{"compound": "orthorhombic Tb₂FeC₄", "space_group": "Ibam", "method": "DFT-r2SCAN", "remark": "without LO-TO splitting", "ω_max(Γ) [1/cm]": 1332}
{"compound": "MgHgSe2", "space_group": "P1", "system": "at 300 K", "method": "r2SCAN+rVV10", "κL along a [W/m·K]": 1.1, "lattice thermal conductivity along the b axis [W/m·K]": 0.48, "LTC along the c-axis [W/m·K]": 0.55}